First-principles data

- Ca2Pt4Ga3As (space group P-4m2, no. 115): r2SCAN shear modulus 31.0 GPa, Young's modulus 85.5 GPa, Poisson ratio 0.38, density 10.2 g/cm³, hydrostatic bulk modulus 117 GPa, universal anisotropy index 0.59
- Zr5SbP2 (space group I4/mcm): r2SCAN shear modulus 85.6 GPa, Young's modulus 213 GPa, Poisson ratio 0.24, density 6.81 g/cm³, hydrostatic bulk modulus 137 GPa, universal anisotropy index 0.02
- Ca2LaCo4Ga2 (space group C2/m): r2SCAN shear modulus 27.9 GPa, Young's modulus 73.5 GPa, Poisson ratio 0.32, density 5.68 g/cm³, hydrostatic bulk modulus 65.5 GPa, universal anisotropy index 1.4
- TaRh3Zn2 (space group Cmmm): r2SCAN shear modulus 76.7 GPa, Young's modulus 206 GPa, Poisson ratio 0.34, density 12.1 g/cm³, hydrostatic bulk modulus 214 GPa, universal anisotropy index 0.88
- C5H6AgClN2O4 (space group P-1, no. 2): r2SCAN+rVV10 shear modulus 6.6 GPa, Young's modulus 17.7 GPa, Poisson ratio 0.35, density 2.47 g/cm³, hydrostatic bulk modulus 17.6 GPa, universal anisotropy index 4.3
- CaNb3S6 (space group P6_322, no. 182): r2SCAN shear modulus 42.8 GPa, Young's modulus 106 GPa, Poisson ratio 0.24, density 4.04 g/cm³, hydrostatic bulk modulus 64.3 GPa, universal anisotropy index 0.85
- Pd3Pb2S2 (space group R-3m, no. 166): r2SCAN shear modulus 23.1 GPa, Young's modulus 62.1 GPa, Poisson ratio 0.35, density 9.09 g/cm³, hydrostatic bulk modulus 65.3 GPa, universal anisotropy index 0.43; vs experimental value: Pd3Pb2S2 (laflammeite, monoclinic): density 9.41 g/cm³ (natural mineral, calculated from X-ray cell)
- Ba2PdTiO6 (space group Fm-3m, no. 225): r2SCAN shear modulus 101 GPa, Young's modulus 253 GPa, Poisson ratio 0.25, density 6.80 g/cm³, hydrostatic bulk modulus 170 GPa, universal anisotropy index 0.02